Computed values

r2SCAN-D4/SMD//B3LYP-D4 run on the aqueous cleavage of the Si-N bond of Si(OH)3-NHSi(NH2)3 (a cluster model of silicon nitride) by HF with H3O⁺, 3 further explicit waters, etchant at 1 mol/L, its parts already together, an alternative to the lowest path found, associative path (remark: this method missed its lab check; ωB97M-V's Si-N barriers are far below those from measured etch rates) finished: activation free energy at 25 °C (largest rise from the reactants or any earlier minimum) = 52.8 kJ mol⁻¹
ωB97M-V/SMD//B3LYP-D4 run on OH⁻-mediated In–P bond scission in the InP model cluster In(OH)2(H2O)-PH2 in water, explicit solvation +4 H2O, 1 M etchant, an alternative to the best path found, hydrolysis mechanism (remark: this method missed its lab check; the metal has fewer neighbors than in many solids, so may react far more easily than its film; the metal may hold too few waters; ωB97M-V's barriers on metals are below measured ones) finished: activation free energy at 25 °C (largest rise from the reactants or any earlier minimum) = 113.2 kJ mol⁻¹
PBE0-D3(BJ)/SMD//B3LYP-D4 run on hydrolytic cleavage of the tin–oxygen bond of the SnO2 model compound Sn(OH)F2-OSn(OH)3 by H2O in an aqueous medium, +3 explicit H2O, pure H2O, hydrolysis (remark: this method missed its lab check; the metal has fewer neighbors than in many solids, so may react far more easily than its film; the metal may hold too few waters; ωB97M-V's barriers on metals are below measured ones; forms with a further bridge, which can be much lower, were left out) finished: activation free energy at 25 °C (largest rise from the reactants or any earlier minimum) = 48.3 kJ mol⁻¹, lg(k/s⁻¹) per bond from Eyring theory in pure H2O at 25 °C = 4.3
PBE0-D3(BJ)/SMD//B3LYP-D4 run on aqueous SiF3-OSiH3 + H3PO4 reaction (Si–O cleavage, SiO2 cluster model), no added explicit waters, c(etchant) = 1 mol dm⁻³, via an associative pathway (remark: this method missed its lab check) finished: activation free energy at 25 °C (largest rise from the reactants or any earlier minimum) = 57.3 kJ mol⁻¹, decadic logarithm of the Eyring–Polanyi rate per bond in s⁻¹ at 25 °C with etchant at 1 mol dm⁻³ = 2.8